Computed values

At the HSE06 hybrid DFT level, IrIn₆ intermetallic (No. 123) (-2% biaxial strain parallel to (001)) shows a density of states within about 0.2 eV of the Fermi level of 0.418 states/eV per atom and a mean in-plane stress, positive in tension of -2.127 GPa. According to r2SCAN meta-GGA, lanthanum silver oxide (La₄Ag₂O) (No. 139) (keeping the La₄Cu₂O lattice) has a density of states within about 0.2 eV of the Fermi level of 0.640 states/eV per atom. According to r2SCAN meta-GGA, Ni4TeS3 (Pm) has a density of states within about 0.2 eV of the Fermi level of 0.695 states/eV per atom. At the r2SCAN meta-GGA level, Sc₄Zr₂Al₂ON (No. 139) shows a density of states within about 0.2 eV of the Fermi level of 0.650 states/eV per atom, a shear modulus (Hill average) of 71.77 GPa, a Young's modulus (Hill average) of 180.4 GPa, an elastic constant C11 of 235.9 GPa, an elastic constant C12 of 60.16 GPa and an elastic constant C13 of 75.86 GPa.